Simulation summary

- B6O [R-3m], at 2 GPa: r2SCAN lowest optical phonon at the zone centre (negative if imaginary) 385.2 cm⁻¹, mean lattice thermal conductivity at 300 K 258.0 W/(m K), lattice thermal conductivity across the c axis at 300 K 283.3 W/(m K), lattice thermal conductivity along the c axis at 300 K 207.3 W/(m K), mean lattice thermal conductivity at 300 K with a single isotope of each element 297.7 W/(m K)
- Ba2GaTaO6 [Fm-3m, cubic]: PBEsol lowest optical phonon at the zone centre (negative if imaginary) 125.8 cm⁻¹
- Au3Cu5 [Cmmm, orthorhombic]: PBEsol lowest optical phonon at the zone centre (negative if imaginary) 64.56 cm⁻¹
- MgBiO3 [R-3], +1% biaxial strain in the (10-10) plane: PBEsol lowest optical phonon at the zone centre (negative if imaginary) 96.68 cm⁻¹
- Cs2RbTlF4 [P2/m, monoclinic]: PBEsol lowest optical phonon at the zone centre (negative if imaginary) -30.95 cm⁻¹, mean electronic relative permittivity 2.716, long-wavelength refractive index (mean over directions) 1.648
- InScB2N4 [I-42m, tetragonal]: PET-OMAD-S (machine-learned potential) lowest optical phonon at the zone centre (negative if imaginary) 213.0 cm⁻¹
- CuAuIn2 [P4/mmm, tetragonal], under an applied pressure of 10 GPa: PBEsol lowest optical phonon at the zone centre (negative if imaginary) 79.39 cm⁻¹
- Ga5P2AsSb2 [R3m, rhombohedral]: r2SCAN lowest optical phonon at the zone centre (negative if imaginary) 39.82 cm⁻¹
- SbAsO4 [I4_1md, tetragonal], fixed RuAsO4 cell: PET-OMat-S (machine-learned potential) lowest optical phonon at the zone centre (negative if imaginary) -168.3 cm⁻¹
- Ti4C2GeCd [P-6m2]: PBEsol lowest optical phonon at the zone centre (negative if imaginary) 75.30 cm⁻¹, resistivity from phonons at 300 K (in the basal plane) 13.60 μΩ cm, resistivity from phonons at 300 K (along c) 61.70 μΩ cm, electron-phonon coupling constant λ 0.225, electrons' mean free path at 300 K 9.674 nm
- RuCo2Ag [P3m1, trigonal], under an applied pressure of 9 GPa: r2SCAN lowest optical phonon at the zone centre (negative if imaginary) 71.25 cm⁻¹
- BaCaTe2 [R3m], on the lattice of BaSrTe2: r2SCAN lowest optical phonon at the zone centre (negative if imaginary) 64.28 cm⁻¹, mean electronic relative permittivity 5.460, long-wavelength refractive index (mean over directions) 2.337, birefringence (extraordinary less ordinary index) 0.112
- Au3VSe4 [P-43m]: r2SCAN lowest optical phonon at the zone centre (negative if imaginary) 25.34 cm⁻¹
- Ag4Li2InGa [Cmmm, orthorhombic], fixed Ag4Zn2InGa cell: r2SCAN lowest optical phonon at the zone centre (negative if imaginary) 49.72 cm⁻¹
- Hf3S2Se2Te2 [P3m1, trigonal]: r²SCAN+D3(BJ) lowest optical phonon at the zone centre (negative if imaginary) 16.43 cm⁻¹
- ZnIn2SiN4 [I-42m], on the lattice of ZnIn2GeN4: SOGGA lowest optical phonon at the zone centre (negative if imaginary) 136.0 cm⁻¹
- LaIn2HgSi [I4mm, tetragonal]: HSE06 lowest optical phonon at the zone centre (negative if imaginary) 45.49 cm⁻¹
- Zr2TiCu [P42/mmc]: PBEsol lowest optical phonon at the zone centre (negative if imaginary) 92.73 cm⁻¹
- CdSiP2 [Pna2_1, orthorhombic], fixed ZnSiP2 cell: PBEsol lowest optical phonon at the zone centre (negative if imaginary) 37.56 cm⁻¹
- CGe2Si5 [I-42m, tetragonal], applied [110]–[001] shear of +0.75%: GFN1-xTB (tight binding) lowest optical phonon at the zone centre (negative if imaginary) 134.9 cm⁻¹
- Cs2TiSe3 [Cmcm, orthorhombic]: HSE06 lowest optical phonon at the zone centre (negative if imaginary) 28.64 cm⁻¹
- K3O4F [I4/mmm, tetragonal]: PBEsol lowest optical phonon at the zone centre (negative if imaginary) 45.51 cm⁻¹
- Rb2LiGaF6 [Fm-3m, cubic]: PBEsol lowest optical phonon at the zone centre (negative if imaginary) 104.4 cm⁻¹, mean electronic relative permittivity 2.304, long-wavelength refractive index (mean over directions) 1.518, birefringence (extraordinary less ordinary index) 0.000
- MgHfAg4 [Cmmm], at 1.5 GPa: SevenNet-l3i5 (machine-learned potential) lowest optical phonon at the zone centre (negative if imaginary) -26.29 cm⁻¹